Simulation summary

Task: estimate the DFT (LDA) result for ZrTiCoGe (Pmc2₁).
Answer: electronic density of states near the Fermi level (within about 0.4 eV) 0.907 states/eV per atom